Compound; Space group; System; Method; Remark; Result
CaPt3O6; Cmmm; temperature: 300; Boltzmann equation in PET-MAD, on a structure that the potential relaxed and DFT didn't; -; "orientationally averaged κph at room temperature from the BTE with MLIP force constants 43.73 W/(m·K); κL along the highest-κL direction (BTE, MLIP, 300 K) 52.50 W/(m·K); smallest eigenvalue of κ_lat (ML potential, phonon BTE, T = 300 K) 34.02 W/(m·K); κph anisotropy ratio (max/min, 300 K, MLFF + BTE) 1.54; average lattice thermal conductivity without isotope scattering at room temperature from the Boltzmann transport equation with a machine-learned interatomic potential 44.35 W/(m·K); mean frequency-normalised phonon linewidth at room temperature from MLIP-based Boltzmann transport 0.60 %"
Ge2VO6; P4_2/mnm; -; r2SCAN+U; -; ΔHf -2.10 eV atom⁻¹
ScHfPS2; P3m1; -; r²SCAN; -; total magnetic moment per atom 0.00 μ_B/atom
ordered Mg0.5Zn0.5Sb2; P2_1/c; -; r2SCAN+rVV10; -; total magnetic moment per atom 0.00 μ_B/atom
Sr3Ag8TiNb3O13; P4/nmm; -; r2SCAN+rVV10, for the best-conducting or the mean polarisation; -; lowest plasmon energy for the most conductive or the average polarisation 2.22 eV
Sr2Bi2ZnTi3O12; Cm; -; HSE06; -; calculated bandgap 4.08 eV
WO3; P2_1/c; (011)-oriented surface; r²SCAN; -; IP 8.23 eV
MgZr2N3; C2/m; -; r²SCAN; -; "plasma energy (minimum over polarisation directions) 4.76 eV; ωp,mid/ωp,max (principal values) 0.95; α_sol (flat surface) 51 %; visible light transmittance of a film 10 nm thick 85 %; plasmonic quality factor −ε1/ε2 at 633 nm 0.00; optical reflectance for 633 nm light 12 %"
Na2SbBr5; C2; -; HSE06; -; "HSE06 differential Raman cross section per unit volume of the most intense peak between 150 and 450 cm⁻¹ 2297.1 10⁻⁹ per cm and steradian; sum of HSE06 scattering efficiencies of all Raman peaks from 150 to 450 cm⁻¹ excluding longitudinal optical phonons 3373.2 10⁻⁹ per cm and steradian; area of the dominant Raman band in the 150–450 cm⁻¹ window normalised to the whole-spectrum area, from the HSE06 hybrid functional 45 %"
Y5Bi3O12; Im-3m; -; r²SCAN; -; "density ρ 6.66 g/cm³; crystal binding energy relative to isolated atoms 5.93 eV atom⁻¹"
NaTi3W2Fe2Co3As6; P3m1; -; HSE06; -; calculated bandgap 0.77 eV
CaLaAgSe3; Pnma; (101)-oriented surface; r²SCAN; may be polar; specific surface energy 0.74 J m-2
La2SiP2O2; Ibam; (411)-oriented surface; r²SCAN; -; specific surface energy 0.71 J m-2
Al2(CN2)3; R-3c; -; HSE06; -; "calculated smallest direct band-gap energy Eg,dir 4.25 eV; density ρ 2.46 g/cm³; energy relative to competing phases 134 meV atom⁻¹"
Ti4GeB4N; P6_3/mmc; -; phonons alone in PBEsol, at 300 K; -; electronic mean free path ℓ at room temperature 5.6 nm
BaSn3S4; Pm; -; r2SCAN's bands fitted to HSE06's (with spin-orbit coupling); -; HSE06+SOC band gap of the bands used 1.20 eV